DFT results

At the LDA level, a 2D sheet of OsTlOCl₄ (space group No. 12) (N = 2 layers) shows a density of states within about 0.2 eV of the Fermi energy of 0.446 states/eV per atom.
According to HSE06, a (101̄1) slab of Au₄InGa₂ (space group No. 166) (film thickness 10.9 Å) has a density of states within about 0.2 eV of the Fermi energy of 0.291 states/eV per atom.
According to PBEsol, LaRhPdIn₂ (space group No. 129) has a density of states within about 0.2 eV of the Fermi energy of 0.648 states/eV per atom.
According to SOGGA, the (010) surface of BaAg (space group Pnma) (9.7 Å film) has a density of states within about 0.2 eV of the Fermi energy of 0.738 states/eV per atom.